## amorphous InGaZnO4 (cooled at 3 K/ps), O atom (bonded to 2 Ga and 1 Zn at 1.82 to 2.00 Å), defect-free, quenched sample 7
LAK on r2SCAN geometries results
remark: such values missed their lab check; a learned potential made the glass
¹⁷O quadrupole coupling constant (C_Q): 4.29 MHz

## alpha-silicon nitride, Pt interstitial
G0W0@r2SCAN + r2SCAN relaxation energies results
remark: a lower state may be missing; spin-orbit coupling matters here, and is left out; less sure for a partly filled d or f shell; an unsure finite-size correction; the host's gap may be too narrow; not converged with the cell's size; not checked against measurements
(+2/+1) double donor level above the valence band: 1.32 eV

## SiMe2(NMe2)2 adsorbed on TiN(111), with a full layer of O in the places of the next N, and H on one O in three, coverage 1.08 per nm², reacted: SiC6H19N2 (with H from the surface, unbound)
vdW-DF2 results
remark: not checked against measurements; an idealized termination; other products may be lower
reactive adsorption energy E_ads vs. gas-phase adsorbate (more negative = stronger binding): -1.13 eV

## splitting of adsorbed MoO2Cl into adsorbed MoO2 and one chlorine adatom on the silicon-terminated (10-11) plane of hexagonal MoSi2
rev-vdW-DF2 results
remark: this method missed its lab check
activation barrier relative to the adsorbed reactant: 0.62 eV

## layered hexagonal phase of AlN with a scandium cation fraction of 41.7%, constrained to stay flat, wz (0001) in-plane lattice, ε∥ = -1%, 1 SQS, Al28Sc20N48
HSE06 on r2SCAN+rVV10 geometries results
remark: not checked against measurements
energy of the highest occupied state measured from the wurtzite film's, with the anions as the common reference: 1.52 eV
lowest unoccupied level with respect to that of the wurtzite film, using the anions for alignment: -0.86 eV

## pristine Ru(0001), reaction Hf(OtBu)4 → Hf(OtBu)3* + OtBu* (Hf(OtBu)4 = tetrakis(tert-butoxo)hafnium) at a full inhibitor layer of butanal (bound by butanal → C4H7O* + ½ H2; 3.8 per nm²), 1.57 nm² periodic slab model
r2SCAN+rVV10 results
remark: not checked against measurements; the inhibitors move aside, over an unknown barrier
apparent activation energy relative to the separated reactants: 2.03 eV
surface reaction barrier starting from the adsorbed state: 3.13 eV
ETS(inhibited) − ETS(uninhibited), each at its best site: 4.47 eV
energy change of reaction from isolated reactants to adsorbed products: 0.76 eV

## Si dangling bond back-bonded to one Ge, one O and one Si near the interface of HfO2/SiO2 on Si0.75Ge0.25(001) pseudomorphically strained to Si, 0.6 Å into the Si0.75Ge0.25 from interface 1, the upper (001) face of Si0.75Ge0.25 against SiO2, total charge 0, reaction: Si-H + HF → Si-F + H2
RPBE results
remark: one path at one site in one model; not checked against measurements
barrier for the forward reaction: 0.56 eV
activation energy of the reverse reaction: 2.29 eV
reaction energy: -1.73 eV

## gas-phase dissociation SnMeCl → SnMe + Cl
CCSD(T)//ωB97X-D3(BJ) results
remark: not checked against measurements
ΔE_diss(0 K): 3.96 eV

## chlorine impurity at the CSL Σ5 (210)[001] symmetric tilt boundary in fcc copper, replacing the least crowded copper atom, one solute atom for every 0.86 nm²
DFT (r2SCAN) results
remark: this method missed its lab check
energy change on moving the solute from a substitutional site in bulk Cu to the segregation site: -0.92 eV

## clean 2×1-reconstructed Si(001) with two top layers of Ge, reaction Ge2H6(g) → GeH3* + GeH3* (dissociative adsorption; the two halves go to facing atoms of two dimer rows) at whichever two nearby dimer atoms give the lowest path (bare Ge and bare Ge), 2.36 nm² simulation cell
rev-vdW-DF2//r2SCAN+rVV10 results
remark: not checked against measurements
energy of adsorption before reaction, with negative values for bound states: -0.52 eV
energy of reaction, from isolated reactants to product: -1.12 eV
energy of the product at the best site found, relative to the separated reactants: -1.61 eV

## In-Zn-O in the amorphous phase (In:Zn at. ratio 1:3), O atom (neighbours In at 2.08 Å (which has 5 O), Zn at 2.12 Å (5 O), Zn at 2.15 Å (4 O), In at 2.21 Å (5 O); 2.87 Å from the defect) at an O vacancy (charge +2; the missing O was bonded to 2 In and 2 Zn; nearest metals In at 1.6 Å, Zn at 2.8 Å, In at 2.8 Å, Zn at 3.2 Å and Zn at 3.2 Å)
r2SCAN with half a core hole results
remark: such values missed their lab check; a learned potential made the glass; includes a lasting rearrangement of the glass
shift in the O K-edge absorption threshold with respect to the same atom without the defect: -0.62 eV
shift of the intensity-weighted mean energy of the O K-edge absorption vs. the same atom with the defect absent: -0.22 eV

## alpha-tellurium dioxide (P41212), Nb-on-Te substitution
r2SCAN with HSE06 band edges results
remark: less sure for a partly filled d or f shell; the host's gap may be too narrow; this method missed its lab check
(+1/-1) transition level above the valence band: 2.64 eV
(+1/-1) transition level below the conduction band: 1.52 eV